- adsorbate-free Co(0001), surface Co atom (bonded to 9 Co, and to C of the adsorbate; level with the adsorbate-free surface's top heavy atom; one of 6 alike) beside reacted GaMe3 (split into CH3Ga (on Co) and 2 × CH3 (on Co)), coverage 1.19 × 10¹⁴ cm⁻²: r2SCAN on r2SCAN+rVV10 geometries (remark: other products may be lower) net Bader charge of the cobalt atom in the ground state 0.12 e, Bader charge of Co with the core hole (hole charge included) -0.01 e, site-resolved Co spin moment in the electronic ground state 1.82 μ_B, Co atomic spin moment (core-hole state) 0.47 μ_B